Simulation summary

crystal; symmetry; method; volume [A^3/atom]
BeSe; P63/mmc; HSE; 14.6
B3C3N2; P-6m2; r²SCAN; 9.8